Calculated properties

* intermetallic La2Ag3Ga5 (Ibam, orthorhombic): DFT-r2SCAN number of electrons in occupied 5d states per La atom 2.1, mean energy of the filled lanthanum 5d states measured from the Fermi level -2.12 eV, number of electrons in occupied 4f states per La atom 0.1, mean energy of the filled lanthanum 4f states measured from the Fermi level -1.58 eV, number of electrons in occupied 4d states per Ag atom 9.7, mean energy of the filled silver 4d states measured from the Fermi level -5.37 eV
* cesium copper arsenide (Cs3Cu3As2) (R-3m, rhombohedral): r2SCAN+rVV10 number of electrons in occupied 4p states per As atom 4.5, mean energy of the filled arsenic 4p states measured from the valence band edge -1.84 eV
* magnesium cobalt phosphide (Mg3Co2P2) (Cmcm, orthorhombic): DFT-r2SCAN number of electrons in occupied 3d states per Co atom 8.2, mean energy of the filled cobalt 3d states measured from the Fermi level -1.84 eV, number of electrons in occupied 3p states per P atom 4.4, mean energy of the filled phosphorus 3p states measured from the Fermi level -4.69 eV
* CsRbHg2Cl6 (C2/c): r2SCAN+rVV10 number of electrons in occupied 5p states per Cs atom 6.0, mean energy of the filled cesium 5p states measured from the valence band edge -6.14 eV, number of electrons in occupied 4p states per Rb atom 6.0, mean energy of the filled rubidium 4p states measured from the valence band edge -8.67 eV, number of electrons in occupied 5d states per Hg atom 10, mean energy of the filled mercury 5d states measured from the valence band edge -5.00 eV
* C5H3AgO3 (P2_1/c, monoclinic): r2SCAN+rVV10 number of electrons in occupied 4d states per Ag atom 9.9, mean energy of the filled silver 4d states measured from the valence band edge -2.03 eV, number of electrons in occupied 1s states per H atom 0.7, mean energy of the filled hydrogen 1s states measured from the valence band edge -7.26 eV, number of electrons in occupied 2p states per C atom 2.6, mean energy of the filled carbon 2p states measured from the valence band edge -5.71 eV
* intermetallic Sc8Zn2In (C2/m, monoclinic): DFT-r2SCAN number of electrons in occupied 5p states per In atom 3.0, mean energy of the filled indium 5p states measured from the Fermi level -1.85 eV
* V2O5 (vanadium pentoxide) (C2/m, monoclinic): r2SCAN+rVV10 number of electrons in occupied 3d states per V atom 2.9, mean energy of the filled vanadium 3d states measured from the valence band edge -3.40 eV, number of electrons in occupied 2p states per O atom 4.7, mean energy of the filled oxygen 2p states measured from the valence band edge -2.49 eV
* BaCu4SbAs2 (P4/mmm, tetragonal): DFT-r2SCAN number of electrons in occupied 5p states per Sb atom 3.9, mean energy of the filled antimony 5p states measured from the Fermi level -3.68 eV, number of electrons in occupied 4s states per As atom 1.7, mean energy of the filled arsenic 4s states measured from the Fermi level -11.02 eV, number of electrons in occupied 4p states per As atom 4.4, mean energy of the filled arsenic 4p states measured from the Fermi level -2.95 eV
* manganese cobalt platinum nitride (Mn2CoPtN) (P4/mmm, tetragonal): DFT-r2SCAN number of electrons in occupied 2p states per N atom 4.4, mean energy of the filled nitrogen 2p states measured from the Fermi level -6.19 eV
* intermetallic Sc5HfGa3 (P6_3/mcm, hexagonal): DFT-r2SCAN number of electrons in occupied 4p states per Ga atom 2.8, mean energy of the filled gallium 4p states measured from the Fermi level -2.02 eV
* Cu6PS5Br (R3c, rhombohedral): DFT-r2SCAN number of electrons in occupied 3d states per Cu atom 9.8, mean energy of the filled copper 3d states measured from the valence band edge -1.96 eV, number of electrons in occupied 3p states per P atom 2.9, number of electrons in occupied 3p states per S atom 4.7, mean energy of the filled sulfur 3p states measured from the valence band edge -4.80 eV, number of electrons in occupied 4p states per Br atom 5.6
* BaFe4O7 (P63/m): r2SCAN+U number of electrons in occupied 5p states per Ba atom 5.9, mean energy of the filled barium 5p states measured from the valence band edge -11.58 eV, number of electrons in occupied 3d states per Fe atom 5.7, mean energy of the filled iron 3d states measured from the valence band edge -5.53 eV, number of electrons in occupied 2p states per O atom 5.2, mean energy of the filled oxygen 2p states measured from the valence band edge -2.95 eV
* intermetallic DyCu4Al8 (I4/mmm, tetragonal): DFT-r2SCAN number of electrons in occupied 5d states per Dy atom 2.6, mean energy of the filled dysprosium 5d states measured from the Fermi level -2.86 eV, number of electrons in occupied 3d states per Cu atom 9.7, mean energy of the filled copper 3d states measured from the Fermi level -4.42 eV, number of electrons in occupied 3p states per Al atom 2.3, mean energy of the filled aluminum 3p states measured from the Fermi level -4.46 eV
* silver copper mercury fluoride (Ag2CuHgF6) (P2_1/c, monoclinic): r2SCAN+U number of electrons in occupied 2p states per F atom 5.7, mean energy of the filled fluorine 2p states measured from the valence band edge -3.78 eV
* intermetallic Y4Rh2CuGa (P4/mmm, tetragonal): DFT-r2SCAN number of electrons in occupied 4s states per Ga atom 1.2, mean energy of the filled gallium 4s states measured from the Fermi level -6.54 eV, number of electrons in occupied 4p states per Ga atom 2.3, mean energy of the filled gallium 4p states measured from the Fermi level -2.23 eV
* Mg2Pd3Pt4 (C2/m): DFT-r2SCAN number of electrons in occupied 4d states per Pd atom 9.4, mean energy of the filled palladium 4d states measured from the Fermi level -2.74 eV, number of electrons in occupied 5d states per Pt atom 9.1, mean energy of the filled platinum 5d states measured from the Fermi level -2.98 eV